1. tetragonal Sr₂OTe (space group P4/nmm, #129), point defect Bi_Te, 1 of 8 replaced: HISS calculated widest gap near the Fermi level 1.327 eV, calculated gap between filled and empty levels 0.937 eV, net spin moment of the cell 1 μB
2. tetragonal BiLu₂O₂ (space group I4/mmm, #139): r2SCAN meta-GGA formation energy -2.87 eV/atom
3. monoclinic Al₈CuRh₂ (space group C2/m, #12): PET-MAD-S 1.6 (machine-learned potential) formation energy -0.48 eV/atom
4. monoclinic Ni₂Pt₅Co₂Fe (space group P2/m, #10), (110) surface, 6.9 Å thick layer: EAM (force field) surface energy 2.71 J/m2
5. Cd2HgO3 (space group R-3m), (11-20) surface, 6.8 Å film: HISS+SOC calculated band gap 2.59 eV
6. monoclinic Sn₃Ge₃Se₂S₂Te₂ (space group Cm, #8): optB88-vdW (remark: doubtful: it includes the strain energy of another functional's geometry) formation energy -0.34 eV/atom
7. TiIr2In (space group P4/mmm), (110) surface, 6.3 Å film: DFT (PBEsol) surface energy 2.05 J/m2
8. trigonal Hf₃S₂SeTe₃ (space group P31m, #157), two-dimensional (2D) nanosheet, 3-layer stack: DFT-LDA density of states within about 0.2 eV of the Fermi level 0.212 states/eV per atom